| Crystal | Symmetry | Case | Method | Remark | Result |
|---|---|---|---|---|---|
| Ag6Co | R-3, no. 148 | - | DFT (r2SCAN) | - | spin polarisation of the electronic states near the Fermi level -15.07 %; Voigt–Reuss–Hill shear modulus 31.04 GPa; aggregate Young's modulus Y (VRH) 84.97 GPa; C11 159.8 GPa; C12 86.09 GPa; C13 76.65 GPa |
| BaLaFeTaO6 | I-4, no. 82 | -1.6% [100] uniaxial strain | DFT (r2SCAN) | - | spin polarisation of the electronic states near the Fermi level -100 % |
| SmPt2Zn2 | P4/mmm, no. 123 | - | DFT-PBEsol | - | spin polarisation of the electronic states near the Fermi level 84.27 % |
| VAl4 | Im-3m, no. 229 | - | DFT-PBEsol | - | spin polarisation of the electronic states near the Fermi level -79.03 %; Voigt–Reuss–Hill shear modulus 46.61 GPa; aggregate Young's modulus Y (VRH) 116.8 GPa; C11 131.2 GPa; C12 52.34 GPa; C44 52.13 GPa |
| BaSrFe2O6 | P4/mmm, no. 123 | - | DFT-PBEsol | doubtful | spin polarisation of the electronic states near the Fermi level -26.04 % |
| Ti10Mn8FeRu | I4/mmm, no. 139 | - | DFT-PBEsol | doubtful | spin polarisation of the electronic states near the Fermi level -33.14 %; largest atomic spin magnetic moment 0.892 Bohr magnetons |
| Rb2KRuF6 | Fm-3m, no. 225 | - | MN15-L | - | spin polarisation of the electronic states near the Fermi level -100 %; largest atomic spin magnetic moment 0.874 Bohr magnetons |
| Nb2MoReTe8 | P3m1, no. 156 | - | rVV10 | doubtful: the cells may be in different spin or electronic states, so their differences needn't come from the stated change | spin polarisation of the electronic states near the Fermi level 2.27 % |
| MnFe8Pt2Pd | Amm2 | +4.5% shear strain between [001] and [010] | EV93 | not the ground state | spin polarisation of the electronic states near the Fermi level -57.81 %; largest atomic spin magnetic moment 3.564 Bohr magnetons |
| Mg2LaSmCu4 | P-6m2, no. 187 | +0.5% [0001] uniaxial strain | DFT-PBEsol | - | spin polarisation of the electronic states near the Fermi level 65.26 %; largest atomic spin magnetic moment 5.510 Bohr magnetons; strain energy Es 0.026 meV atom⁻¹; uniaxial stress (+ tensile, − compressive) 0.110 GPa |
| Co10CuPd | P-6m2, no. 187 | - | DFT-PBEsol | doubtful | spin polarisation of the electronic states near the Fermi level -58.86 % |
| MnCu4Al5 | P4/mmm, no. 123 | -0.75% (100) biaxial strain | DFT (r2SCAN) | - | spin polarisation of the electronic states near the Fermi level -12.71 %; largest atomic spin magnetic moment 2.560 Bohr magnetons |
| Fe3Al2Si | P-3m1 | - | DFT (r2SCAN) | doubtful: the cells may be in different spin or electronic states, so their differences needn't come from the stated change | spin polarisation of the electronic states near the Fermi level -66.00 %; largest atomic spin magnetic moment 0.735 Bohr magnetons; orbital magnetic moment of the most magnetic element 0.018 Bohr magnetons |
| Hf2VS6 | R-3, no. 148 | - | DFT (LDA) | - | spin polarisation of the electronic states near the Fermi level 95.75 %; largest atomic spin magnetic moment 0.950 Bohr magnetons |
| V2Sn3S6Se4 | P3m1, no. 156 | under uniaxial strain of +3% in the [11-20] direction, other dimensions fixed | rev-vdW-DF2 | - | spin polarisation of the electronic states near the Fermi level 69.04 %; largest atomic spin magnetic moment 1.249 Bohr magnetons; strain energy Es 5.884 meV atom⁻¹; uniaxial stress (+ tensile, − compressive) 2.775 GPa |
| TiPt6Ge6 | P6/mmm, no. 191 | - | DFT (r2SCAN) | - | spin polarisation of the electronic states near the Fermi level 19.99 %; largest atomic spin magnetic moment 1.043 Bohr magnetons |
| CoCu4In | F-43m | - | r2SCAN+rVV10 | doubtful: the cells may be in different spin or electronic states, so their differences needn't come from the stated change | spin polarisation of the electronic states near the Fermi level -60.73 %; largest atomic spin magnetic moment 1.801 Bohr magnetons |
| Eu2Rh2Al8SiGe3 | I4mm, no. 107 | at 8 GPa | DFT (r2SCAN) | doubtful | spin polarisation of the electronic states near the Fermi level 56.16 % |
| MnPt3 | P63/mmc, no. 194 | - | DFT-PBEsol | - | spin polarisation of the electronic states near the Fermi level 18.99 %; Voigt–Reuss–Hill shear modulus 83.45 GPa; aggregate Young's modulus Y (VRH) 223.8 GPa; C11 380.6 GPa; C12 167.5 GPa; C13 160.6 GPa |
| FePt6Ni | P4/mmm | -2% biaxial strain in the (001) plane | SCAN+rVV10 | doubtful | spin polarisation of the electronic states near the Fermi level -18.90 % |
| La6GdSe8 | Fm-3m, no. 225 | -1.2% (001) biaxial strain | hybrid DFT (HSE06) | doubtful | spin polarisation of the electronic states near the Fermi level 7.98 % |
| CoNiPd2 | P-6m2, no. 187 | - | DFT-PBEsol | - | spin polarisation of the electronic states near the Fermi level -77.50 %; Voigt–Reuss–Hill shear modulus 77.13 GPa; aggregate Young's modulus Y (VRH) 206.3 GPa; C11 324.4 GPa; C12 160.8 GPa; C13 143.8 GPa |
| Ru2NiSn3 | Cmmm, no. 65 | same cell size and shape as Fe2NiSn3 | DFT-PBEsol | doubtful | spin polarisation of the electronic states near the Fermi level -7.70 % |
| NaMoF6 | Fm-3m | - | DFT-PBEsol | - | spin polarisation of the electronic states near the Fermi level 100 %; largest atomic spin magnetic moment 0.827 Bohr magnetons |